Calculated properties

Formula & Case & Theory & Remark & Result \\
\hline
m-HfO$_2$ & F incorporated on the O sublattice, oxygen site having 3 hafnium neighbours, mean distance 2.08 Å, excess of spin-up over spin-down worth 1 μB at charge 0 and 0 μB at charge -1 & HSE06 & such values missed their lab check & relaxation energy (charge 0, from the geometry of charge -1) 0.79 eV; Huang Rhys factor (charge 0, from the geometry of charge -1) 22; effective phonon energy (charge 0, along the 0/-1 configuration coordinate) 27 meV; effective phonon energy (charge -1, along the 0/-1 configuration coordinate) 26 meV \\
bare molybdenum(110) & reaction Ru(EtCp)2 → C14H17Ru* + H* (by C-H scission; Ru(EtCp)2 = bis(ethylcyclopentadienyl)ruthenium) at a full inhibitor layer of acetylacetone (enol) (bound by Hacac → C5H7O2* + ½ H2; 3.3 per nm²), less one molecule per cell,, 1.54 nm² supercell & r2SCAN+rVV10 & not checked against measurements; an unconfirmed saddle & transition-state energy (relative to the separated reactants) 0.78 eV; activation barrier (from the adsorbed state) 1.64 eV; shift of the transition-state energy by the inhibitor (inhibited less uninhibited surface, each at its best site) 3.87 eV \\
one fluorine atom introduced into the amorphous TaN structure & strongest binding site per cell, averaged across cells & r2SCAN & a learned potential made the glass & distance from F to the nearest host atom 2.14 Å; coordination number of F 3.3 \\
Y-doped polar orthorhombic Hf$_{0.5}$Zr$_{0.5}$O$_2$ (Pca2₁) with Y on 6.25% of cation sites and charge-compensating vacancies on 1.56% of O sites & epitaxially strained to the (111) plane of the polar phase at -2% biaxial strain, in its own lowest-energy orientation, single Hf$_{15}$Zr$_{15}$Y$_2$O$_{63}$ SQS & r2SCAN+rVV10 & - & effective coordination number of O 3.4; mean bond length of O 2.127 Å \\